Simulation summary

At the r²SCAN+rVV10 level, a lone W adatom on the Pd-alloyed Ta(110) surface, with Pd in 25% of top-layer sites (remark: the added element's arrangement is assumed) shows an energy change on exchange with a surface atom of -1.875 eV.